According to r2SCAN+rVV10, the reaction O-H* + SiMe3(OMe) → O-SiMe2(OMe)* + CH4 (first ligand exchange) on amorphous SiO2 with 4.1 OH per nm² (1.45 nm² cell) (remark: one patch of a glass that a learned potential made; the reference surface relaxed to a lower form) has a zero-point correction to the activation barrier (from the adsorbed state) of -0.07 eV, a zero-point correction to the transition-state energy (relative to the separated reactants) of -0.05 eV, a zero-point correction to the adsorption energy before reaction of 0.02 eV and a zero-point correction to the reaction energy (from the separated reactants to the separated products) of -0.02 eV.
According to r2SCAN+rVV10, the etch step (*Si)Si(OH)3 + H2O2(g) → *Si(OH) + Si(OH)4(g) (H2O2 breaking the last Si-Si back bond; once the site has reacted with 2 H2O) on Si(100)-(2×1), with one H on each dimer atom (1.18 nm² cell) has a zero-point correction to the activation barrier (from the adsorbed state) of -0.04 eV, a zero-point correction to the transition-state energy (relative to the separated reactants) of 0.04 eV, a zero-point correction to the adsorption energy before reaction of 0.08 eV and a zero-point correction to the reaction energy (from the separated reactants to the separated products) of 0.01 eV.
At the r2SCAN+rVV10 level, the etch step (*N)2(*NH)Si(NH2) + H2O(g) → (*N)(*NH)Si(NH2)(OH) + *NH (H2O breaking the Si-N back bond (to *N)) on (0001) surface of β-Si₃N₄ with 6.0 NH₂ nm⁻² and 6.0 NH nm⁻² (cell area 1.50 nm²) (remark: the saddle may be that of another motion) shows a zero-point correction to the activation barrier (from the adsorbed state) of 0.03 eV and a zero-point correction to the transition-state energy (relative to the separated reactants) of 0.13 eV.
At the r2SCAN+rVV10 level, the reaction AsH3(g) → AsH2* + H* (dissociative adsorption) at the two atoms of one dimer (bare Ge and bare Ge) on clean Si(001)-2×1 covered by a two-atomic-layer Ge overlayer (surface supercell of 2.36 nm²) shows a zero-point correction to the activation barrier (from the adsorbed state) of -0.09 eV, a zero-point correction to the transition-state energy (relative to the separated reactants) of -0.03 eV, a zero-point correction to the adsorption energy before reaction of 0.06 eV and a zero-point correction to the reaction energy (from the separated reactants to the product) of 0.04 eV.
According to r2SCAN+rVV10, the reaction SiH4(g) + H* → SiH3* + H2(g) (exchange with a surface group; the molecule's Si atom gives one of its own H atoms to the leaving group, and takes the surface's) at a surface Ge atom on H-terminated Ge(111) (surface supercell of 1.25 nm²) has a zero-point correction to the activation barrier (from the adsorbed state) of -0.13 eV, a zero-point correction to the transition-state energy (relative to the separated reactants) of -0.09 eV, a zero-point correction to the adsorption energy before reaction of 0.03 eV and a zero-point correction to the reaction energy (from the separated reactants to the separated products) of -0.10 eV.
At the r2SCAN+rVV10 level, the ligand transfer F* + TiCl4 → Cl* + TiFCl3, which hands Cl to a top Al atom (originally bonded to 3 O and 3 F) on fluorinated (0001)-oriented alpha-phase Al₂O₃, fluorine areal density 15.3×10¹⁴ cm⁻² (cell area 1.37 nm²) shows a zero-point correction to the activation barrier (from the adsorbed state) of -0.02 eV, a zero-point correction to the transition-state energy (relative to the separated reactants) of -0.02 eV and a zero-point correction to the adsorption energy before reaction of 0 eV.
According to r2SCAN+rVV10, the etch step *TiCl3 + HCl(g) → *TiCl3-Cl + H (on 1 O) (HCl splitting its H-Cl bond; once the site has reacted with 3 HCl) on bare anatase TiO2(101) (1.16 nm² cell) (remark: the saddle covers only a later part of the step; the saddle may be that of another motion) has a zero-point correction to the activation barrier (from the adsorbed state) of 0.00 eV and a zero-point correction to the transition-state energy (relative to the separated reactants) of 0.04 eV.
According to r2SCAN+rVV10, the reaction O-SnBr3* + H2O → O-SnBr2(OH)* + HBr (co-reactant's ligand exchange; following O-H* + SnBr4 → O-SnBr3* + HBr; the grafted Sn is bonded to two O of the surface) on amorphous InGaZnO₄ with 6.9×10¹⁴ OH/cm² (surface supercell of 1.16 nm²) (remark: one patch of a glass that a learned potential made; the saddle may be that of another motion) has a zero-point correction to the activation barrier (from the adsorbed state) of -0.16 eV and a zero-point correction to the transition-state energy (relative to the separated reactants) of -0.04 eV.